Calculated properties

HSE06-D3(BJ)//r2SCAN+rVV10 with a CCSD(T) cluster correction gives the etch step (*O)SiF3 + HF(g) + H2O(g) → *OH + H2O(g) + SiF4(g) (HF breaking the last Si-O back bond, with H2O as the proton's relay; once the site has reacted with 2 HF) on (10-10) α-quartz SiO$_2$ bearing 7.6 vicinal OH groups per nm² (1.31 nm² supercell) (remark: r2SCAN+rVV10 missed its lab check on barriers; a higher saddle may lie on the way; a lower path may exist; the saddle covers only a later part of the step; the saddle covers only part of the step) a reverse barrier (from the adsorbed products) of 1.06 eV.